Computed values

r2SCAN gives LiTi2CO2 (space group P63/mmc) an atomization energy per atom of 6.17 eV/atom and a Fermi-level density of states of 0.375 per eV per atom.

r2SCAN predicts that cubic NiZnSn (space group F-43m, #216) has a net magnetic moment μ of 0.00 μB/atom.